According to r2SCAN meta-GGA, the (001) surface of TiGe2 [Fddd] (C54 structure, axes b < a < c, 17.5 Å slab, relaxed in the 1×1 cell, cut between atomic planes 2.19 Å apart, with Ti and Ge outermost on both sides, for the Ge atom 2.27 Å below the outermost atom) (remark: the slab may have begun to change phase, so it may depend on the thickness) has an atomic displacement along the outward surface normal from the bulk-truncated position of 0.05 Å, an in-plane displacement from the bulk position of 0.06 Å, a q_Bader of -0.65 e and a closest Ge-Ti contact of 2.565 Å.
According to r2SCAN+rVV10, the reaction O-H* + O-AlEt2* → (O)2AlEt* + C2H6 (later ligand exchange; following O-H* + AlEt3 → O-AlEt2* + C2H6; the grafted Al is bonded to one O and one OH of the surface) on OH-terminated amorphous Ta2O5 (4.7 OH/nm²) (1.27 nm² cell) (remark: this method missed its lab check on barriers; one patch of a glass that a learned potential made) has an activation barrier of 0.99 eV and a barrier for the back reaction of the adsorbed products of 1.65 eV.
According to rev-vdW-DF2, SiH3OCH3 adsorbate on the Si-terminated (021) surface of ZrSi2 (axis setting c < a < b) has a shortest O–Si bond length between adsorbate and surface of 1.84 Å, a shortest silicon-silicon bond from adsorbate to surface of 2.37 Å, a shortest Si–Zr bond length between adsorbate and surface of 2.90 Å, a shortest H–Zr bond length between adsorbate and surface of 2.05 Å, a length of the C–H bond in the adsorbed state of 1.10 Å and a length of the C–O bond in the adsorbed state of 1.45 Å.
According to PBEsol on r2SCAN geometries, substitutional Fe on the C site in CZr [No. 225] (rich limits set by the pure elements or spontaneous vacancies, ignoring other compounds) (remark: not checked against measurements) has a heat of solution of bulk iron at the Zr-rich limit of 4.40 eV and a heat of solution of bulk iron at the C-rich limit of 5.37 eV.